{"compound": "AlNb2HfC2", "space_group": "No. 194", "method": "r2SCAN", "net magnetic moment μ [μB per atom]": 0.00}
{"compound": "NiSbO4", "space_group": "No. 109", "method": "r2SCAN", "net magnetic moment μ [μB per atom]": 0.17}
{"compound": "2H-moly disulfide", "experiment": "formation enthalpy -276.01 kJ/mol, or -0.95355 eV/atom (298 K)", "method": "rev-vdW-DF2", "ΔHf [eV per atom]": -0.96}
{"compound": "SrZrP2O8(011) surface", "space_group": "No. 2", "method": "r2SCAN", "surface energy per unit area [J m-2]": 0.70}
{"compound": "D019 yttrium trialuminide(0001) surface", "method": "r2SCAN", "surface energy per unit area [J m-2]": 1.40}
{"compound": "Y4Rh3O6H2Se2S2(0001) surface", "space_group": "No. 164", "method": "r2SCAN+D4", "vacuum work function [eV]": 0.87}
{"compound": "TaErHoB6", "space_group": "No. 187", "method": "r2SCAN+rVV10", "crystallographic density Dx [g cm⁻³]": 10.06, "decomposition energy (negative if stable) [meV atom⁻¹]": 13, "density of states at the Fermi level [per eV per atom]": 0.18}
{"compound": "Sn3Al2Ir3Os3Ta5Li2", "space_group": "No. 5", "method": "r2SCAN", "ΔHf [eV per atom]": -0.50}
{"compound": "Ba3LaBC25F5", "space_group": "P1", "method": "r2SCAN", "volume per atom [Å^3/atom]": 11.8}
{"compound": "Bi3Ge5O18BTe", "space_group": "No. 1", "method": "r2SCANh", "calculated VBM–CBM gap [eV]": 4.78}
{"compound": "Li13Zn4N7", "space_group": "R3m", "method": "HSE06", "calculated minimum direct energy gap [eV]": 1.37}
{"compound": "barium fluorotitanate (BaTiF6)", "space_group": "No. 166", "method": "r2SCAN", "energy gain upon hole self-trapping [eV]": 1.43, "self-trapped hole (STH) level above Ev [eV]": 3.61, "self-trapped hole (STH) migration energy [eV]": 0.06}
{"compound": "trivanadium heptaoxide (V3O7)", "space_group": "No. 5", "system": "(001) surface", "method": "r2SCAN", "CO adsorption energy using the regularized-restored SCAN (r²SCAN) functional [eV]": -0.14}
{"compound": "SnTaRu2(114) surface", "space_group": "No. 139", "method": "r2SCAN", "surface energy per unit area [J m-2]": 2.00}
{"compound": "LiSn3", "space_group": "I-42d", "method": "HSE06+D3", "crystallographic density Dx [g cm⁻³]": 6.12, "decomposition energy (negative if stable) [meV atom⁻¹]": 173}
{"compound": "MnKS2", "space_group": "No. 12", "method": "r2SCAN", "volume per atom [Å^3/atom]": 24.7}
{"compound": "PbHf2O5", "space_group": "P21/c", "method": "r2SCAN", "G [GPa]": 44, "tensile modulus [GPa]": 107}
{"compound": "LuScMg4Rh4", "space_group": "P4/mmm", "system": "(001) surface", "method": "r2SCAN", "surface energy per unit area [J m-2]": 0.60}
{"compound": "MnSO4", "space_group": "Cmcm", "method": "r2SCAN+U", "compression modulus [GPa]": 68}
{"compound": "Al2SeO6", "space_group": "No. 136", "method": "HSE06", "calculated minimum direct energy gap [eV]": 3.77, "calculated Eg (with SOC) [eV]": 3.77, "crystallographic density Dx [g cm⁻³]": 4.80, "decomposition energy (negative if stable) [meV atom⁻¹]": 58}
{"compound": "Ga4Ge9P10Te3", "space_group": "No. 200", "method": "HSE06", "calculated minimum direct energy gap [eV]": 0.55}
{"compound": "chalcopyrite CuBSe2", "space_group": "No. 122", "method": "HSE06 with spin-orbit coupling where it matters, averaged at 300 K, over all directions", "average effective mass of holes with the HSE06 hybrid functional [m_0]": 0.53}
{"compound": "Bi2Ca5SrBaSiO6", "space_group": "No. 38", "method": "r2SCAN", "volume per atom [Å^3/atom]": 20.2}
{"compound": "Th2Fe2Cl", "space_group": "P63/mmc", "method": "r2SCAN", "remark": "the magnetic order is undecided", "net magnetic moment μ [μB per atom]": 0.00}